Formula  Symmetry  System  Method  Remark  Result
pristine TiN(100)  -  MoO2Cl2 adsorbed on a full inhibitor layer of pyridine (bound by pyridine → C5H4N* + ½ H2; 4.5 per nm²), less one molecule per cell,, slab cell with a surface area of 1.78 nm²  transition-state theory on rev-vdW-DF2//r²SCAN+rVV10  not checked against measurements; the adsorbed precursor is ionized, so this holds only at about one per cell; with estimated vibrations  Arrhenius activation energy for molecular desorption (400 °C) 0.85 eV; log10 of the rate constant for non-dissociative desorption in s⁻¹ at 250 °C 8.2; log10 of the rate constant for non-dissociative desorption in s⁻¹ at 400 °C 10.1; log10 of the rate constant for non-dissociative desorption in s⁻¹ at 550 °C 11.2
rocksalt-structured Al0.75Sc0.25N with 2.08% of its cation sites taken by Zn and 2.08% by Si  -  zero stress, one Al34Sc12SiZnN48 special quasirandom structure (SQS)  r²SCAN+rVV10  -  cell volume divided by the number of cation sites 18.15 Å^3
amorphous InGaZnO4 quenched at 3 K/ps  -  O atom (bonded to 1 In and 2 Ga; 3.84 Å from the defect) at interstitial H (charge +1; as a hydroxyl; nearest metals Zn at 2.6 Å, Ga at 2.6 Å, Zn at 2.7 Å, In at 2.8 Å and In at 3.2 Å)  r²SCAN  such values missed their lab check; a learned potential made the glass; includes a lasting rearrangement of the glass  NQCC C_Q for ¹⁷O 5.75 MHz; η (EFG) 0.50
gaseous SiClBr2I  -  name: dibromochloroiodosilane  r²SCAN-D4//ωB97X-D3(BJ)  not checked against measurements  EA (vertical) 0.31 eV; adiabatic electron affinity EA_ad 1.56 eV; negative-ion vertical detachment energy 2.84 eV
ZrO2 in the tetragonal P42/nmc phase with 6.25% silicon substitution on the cation sublattice  -  εxx = εyy = -3% referred to the polar phase's (001) plane, this phase's own lowest-energy orientation, one SQS realization, Zr30Si2O64  GGA-PBEsol  the same calculation in r2SCAN+rVV10 missed its lab check; the tetragonal cell is distorted, and is tetragonal only on average  energy relative to the polar orthorhombic Pca2_1 film -62.5 meV per formula unit
Rh(acac)3* → Rh(acac)2* + acac* on H-precovered Rh(111) (5.1 H/nm²)  -  1.57 nm² cell, acac: acetylacetonate  harmonic transition-state theory on optB88-vdW//rev-vdW-DF2  the same calculation in rev-vdW-DF2 missed its lab check on clean surfaces' barriers; DFT didn't follow the whole path; may be too fast, as any rise to the separated fragments isn't counted  lg(k_fwd/s⁻¹) at 200 °C 3.8; lg(k_fwd/s⁻¹) at 300 °C 5.5; lg(k_fwd/s⁻¹) at 400 °C 6.7
dissociative electron ionisation of isolated Ir(SiH3)(CO) (products: Ir(SiH3), CO⁺, 2 e⁻)  -  -  B2GP-PLYP-D3(BJ)//ωB97X-D3(BJ)  not checked against measurements; includes a large, rough spin-orbit shift  thermochemical onset at 0 K 16.84 eV
Si2N2O  Cmc21  O on N's site next to a vacancy of N, charge +1, spin 1/2, about C1 symmetry, nucleus: O with 2 Si at 1.70 to 1.71 Å, part of the defect, 4.61 Å from the atom with the most spin  r²SCAN on HSE06 geometries  this charge is never the stable one  ¹⁷O quadrupole coupling constant 5.56 MHz; site spin magnetisation (Voronoi-cell integration) 0.030 electrons
diffusion of the Al vacancy along the coincidence interface of NiAl(110) with Ru(0001)  -  8:15 interface supercell, azimuthal rotation 30°, misfit strain of -0.2% and -2.2% taken up by Ru  RPBE  the same calculation in r2SCAN missed its lab check; an idealized interface  segregation energy referenced to the identical defect in bulk NiAl (negative values favor segregation) -0.38 eV
amorphous phase of In-Ga-Zn-O with 1:3:2 cation stoichiometry  -  Ga atom (bonded to 4 O at 1.80 to 1.92 Å), undefected host, quenched structure no. 2  r²SCAN with semicore states  such values missed their lab check; a learned potential made the glass  ⁷¹Ga C_Q -21.1 MHz
InGaZnO4 (R3m) with Ti on 25% of the Ga sites (3.1×10²¹ cm⁻³)  -  crystal with Ga and Zn in separate layers, periodic array of neutral dopants, at the undoped r2SCAN lattice, no spin-orbit coupling  LAK on r²SCAN geometries  the same calculation in HSE06 missed its lab check; dopant states pin the Fermi level, so the carrier count is an estimate  rigid-band optical mass m*_opt along c of the undoped crystal at matched electron density 0.788 m_e; optical mass tensor component normal to c for undoped host bands rigidly filled to the same electron density 0.480 m_e
an isolated pair of neutral Ne and Hg atoms  -  lowest electronic state found, relative to the separate atoms  scalar-relativistic ωB97M-V  not checked against measurements  interatomic potential at 0.25 Å 7691.9 eV; interatomic potential at 0.3 Å 4936.0 eV; interatomic potential at 0.35 Å 3324.9 eV; interatomic potential at 0.4 Å 2330.8 eV; interatomic potential at 0.45 Å 1676.6 eV; interatomic potential at 0.5 Å 1225.7 eV